At the PBEsol level, orthorhombic Ba4Pt8As3P (C222, no. 21) shows a N(E) within ~0.4 eV of EF of 0.409 states/eV per atom and an energy of mixing ΔE_mix (reference states: BaPt2P and BaPt2As, both in space group I41/amd) of -4.428 meV/atom.
According to LDA, a S-for-N substitution (site 3 of 3) in monoclinic AlB3N3As (Pm, no. 6) (1-in-12 replacement) has a N(E) within ~0.4 eV of EF of 0.184 states/eV per atom.
At the r²SCAN+rVV10 level, a Fe-for-Ni substitution (4-fold site) in orthorhombic Y2Ni3MnGe4 (C222, no. 21) (1-in-9 replacement) (remark: not the ground state) shows a N(E) within ~0.4 eV of EF of 0.470 states/eV per atom, a spin polarization near the Fermi level of -7.50 %, a total magnetic moment per cell of 13.49 Bohr magnetons and a maximum atom-resolved spin moment of 3.692 Bohr magnetons.
According to OFR2, a neutral Sb interstitial in Sr2Ag4SbAs3 (P-4m2) (30-atom cell) has a N(E) within ~0.4 eV of EF of 0.239 states/eV per atom.
At the LDA level, tetragonal BaRh2P2 (I4/mmm, no. 139) shows a N(E) within ~0.4 eV of EF of 0.678 states/eV per atom.
At the PBEsol level, tetragonal GdCoC (P4_2/mmc, no. 131) shows a N(E) within ~0.4 eV of EF of 0.747 states/eV per atom, a spin polarization near the Fermi level of 18.05 % and a maximum atom-resolved spin moment of 6.909 Bohr magnetons.
At the r²SCAN+D3(BJ) level, a S-for-Te substitution in tetragonal V3Te2 (I4/mmm, no. 139) (1-in-10 replacement) shows a N(E) within ~0.4 eV of EF of 0.696 states/eV per atom.
According to HSE06, a Pb-for-Cu substitution in trigonal Cu2Al3 (P-3m1, no. 164) (1-in-12 replacement) has a N(E) within ~0.4 eV of EF of 0.237 states/eV per atom.
At the HSE06 level, a neutral Y vacancy in YCoBN (P4/nmm) (32-atom cell) shows a N(E) within ~0.4 eV of EF of 0.268 states/eV per atom.
At the r²SCAN level, a Bi-for-Ta substitution in cubic Ta3Sn (Pm-3n, no. 223) (1-in-24 replacement) shows a N(E) within ~0.4 eV of EF of 0.704 states/eV per atom.
According to PBEsol+SOC, BaSrTiRuO6 (F-43m) has a N(E) within ~0.4 eV of EF of 0.311 states/eV per atom, a maximum atom-resolved spin moment of 1.298 Bohr magnetons and a maximum absolute local orbital moment of 0.020 Bohr magnetons.
At the PBEsol level, CsCl-type cobalt monosilicide shows a N(E) within ~0.4 eV of EF of 0.687 states/eV per atom, a spin polarization near the Fermi level of -37.22 % and a maximum atom-resolved spin moment of 0.514 Bohr magnetons.
According to r²SCAN, orthorhombic MoVS3Se (Pmm2, no. 25) has a N(E) within ~0.4 eV of EF of 0.499 states/eV per atom.
At the r²SCAN level, a neutral Nb-on-Mo antisite in Hf2NbMo3 (R-3m) (24-atom cell) shows a N(E) within ~0.4 eV of EF of 0.752 states/eV per atom.
At the r²SCAN level, Sn substituting for Mg (site 1 of 2) in Mg3WPt12 (P4/mmm) (1 in 6) shows a N(E) within ~0.4 eV of EF of 0.603 states/eV per atom.
At the r²SCAN+rVV10 level, HfCuSn (I4/mmm) shows a N(E) within ~0.4 eV of EF of 0.347 states/eV per atom.